Computed values

* pre-reactive complex for gas-phase ligand exchange between WOF₄ and AlCl₃ to form WOClF₃ and AlCl₂F, singlet: ωB97X-D3(BJ) W–F separation for the bond that undergoes scission in the reaction 1.84 Å, tungsten-fluorine bond order from Mayer analysis for the bond that the reaction breaks 1.09, Al–Cl separation for the bond that undergoes scission in the reaction 2.26 Å, aluminum-chlorine bond order from Mayer analysis for the bond that the reaction breaks 0.68, W–Cl distance (bond formed in the reaction) 2.52 Å, W-Cl MBO (bond formed on reaction) 0.59
* clean (111) facet of Cu, reaction C3H7Cl2Si* + H2 → C3H8Cl2Si + H* at a full inhibitor layer of trichloro(propyl)silane (bound by Si(nPr)Cl3 → SiC3H7Cl2* + Cl*; 2.0 per nm²), 1.48 nm² cell: RPBE//r2SCAN+rVV10 (remark: r2SCAN+rVV10 missed its lab check on layers' densities and losses) transition-state energy relative to the separated reactants 0.96 eV, highest barrier measured from an on-path minimum 0.31 eV, energy of the adsorbed products relative to the separated reactants -0.12 eV, reaction energy from the separated reactants to the separated products -0.74 eV, desorption energy E_des of the gas-phase product -0.62 eV
* Ti–Sb pair (neutral atoms, isolated), lowest electronic state found, relative to the separate atoms: scalar-relativistic r2SCAN (remark: not checked against measurements; r2SCAN's free Ti atom has a configuration that isn't the lowest in CCSD(T)) interaction potential at an internuclear distance of 1 Å 167.3 eV, interaction potential at an internuclear distance of 1.1 Å 112.7 eV, interaction potential at an internuclear distance of 1.2 Å 74.79 eV, interaction potential at an internuclear distance of 1.3 Å 49.31 eV, interaction potential at an internuclear distance of 1.4 Å 32.68 eV, interaction potential at an internuclear distance of 1.5 Å 21.62 eV
* uncovered (0001) face of ruthenium, surface Ru atom (bonded to 9 Ru, and to C of the adsorbate; level with the adsorbate-free surface's top heavy atom; one of 3 alike) beside reacted tricarbonyl(1,3-cyclohexadiene)ruthenium (split into C8H8O2Ru (on Ru) and CO (on Ru)), coverage 0.99 per nm²: r2SCAN on r2SCAN+rVV10 geometries (remark: other products may be lower) ground-state Bader charge of Ru 0.08 e, final-state Bader charge of Ru, including the core-hole charge -0.22 e
* amorphous In2O3, O atom (bonded to 3 In; 3.07 Å from the defect) (the lower in coupling of 2 such) at an O vacancy holding one H (charge +1; as H on metal; the missing O was bonded to 4 In; nearest metals In at 1.9 Å, In at 2.2 Å, In at 2.3 Å, In at 2.5 Å and In at 3.7 Å): DFT (r2SCAN) (remark: such values missed their lab check; a learned potential made the glass) ¹⁷O quadrupolar coupling constant C_Q 3.81 MHz, quadrupole asymmetry parameter η 0.27
* Ti segregated at the Σ5 (210)[001] symmetric tilt grain boundary in fcc Rh, one solute atom per 0.81 nm²: RPBE (remark: only its sign in r2SCAN was checked against measurements) Rice-Wang strengthening energy per solute atom (positive = strengthening, negative = embrittling), solute in its most stable site on either fracture surface -0.20 eV
* tetragonal (P42/nmc) Hf0.5Zr0.5O2 with La on 12.5% of the cation sites and Ta on 12.5% of the cation sites, stress-free, one quasi-random Hf12Zr12La4Ta4O64 cell: r2SCAN+rVV10 (remark: not checked against measurements; the tetragonal cell is distorted, and is tetragonal only on average; the atoms moved further after the cell was relaxed, which leaves some stress) bulk modulus (Voigt–Reuss–Hill average) 189 GPa, shear modulus (Voigt–Reuss–Hill average) 67 GPa
* wurtzite polymorph of GaN, (0001) film at -1% biaxial strain: r2SCAN+rVV10 mean Bader net atomic charge on gallium 1.67 e, mean Bader net atomic charge on nitrogen -1.67 e
* substitutional N at the O site in a-InGaZnO with In:Ga:Zn = 1:3:2, at an O site originally bonded to Ga at 1.84 Å, Zn at 1.98 Å, Ga at 2.01 Å, Zn at 2.16 Å, Fermi level at the conduction band minimum, against ½N2 and ½O2: hybrid DFT (HSE06) (remark: a learned potential made the glass; not checked against measurements, and a related check on crystals missed; one site in one model) formation energy in charge state +1 5.25 eV, formation energy in charge state -1 3.18 eV
* wurtzite aluminum nitride in #186, interstitial carbon, charge +2, atom: N with 1 C at 1.19 Å and 3 Al at 2.09 Å, 1.2 Å from the defect: r2SCAN ΔSCF (remark: such values missed their lab check) N 1s BE shift vs. pristine crystal 4.59 eV, initial-state contribution to the N 1s core-level shift relative to the perfect crystal 4.54 eV, core-hole screening component of the nitrogen 1s XPS chemical shift vs. the defect-free crystal 0.05 eV
* a-In–Ga–Zn–O with cation ratio In:Ga:Zn = 1:3:6, Zn atom (bonded to 4 O and 1 H; to 4 O without the defect; 2.22 Å from the defect) at an O vacancy holding one H (charge -1; as H on metal; the missing O was bonded to 2 Ga and 2 Zn; nearest metals Ga at 1.3 Å, Zn at 1.8 Å, Zn at 2.0 Å, Zn at 3.1 Å and Ga at 3.6 Å): HSE06 on r2SCAN geometries (remark: such values missed their lab check; a learned potential made the glass; metals trap two of the electrons, and in HSE06 such forms are almost never as stable as charge +1; includes a lasting rearrangement of the glass) C_Q (e²qQ/h) of ⁶⁷Zn 22.1 MHz
* wurtzite-structure GaN with 41.7% of its cation sites occupied by Gd, stress-free, one quasi-random Ga28Gd20N48 cell, single domain: hybrid DFT (HSE06) (remark: not checked against measurements) 33 component of the piezoelectric stress tensor e 1.64 C m⁻², 31 component of the piezoelectric stress tensor e -0.57 C m⁻², 15 component of the piezoelectric stress tensor e -0.33 C m⁻², clamped-film piezoelectric coefficient e31,f -1.50 C m⁻²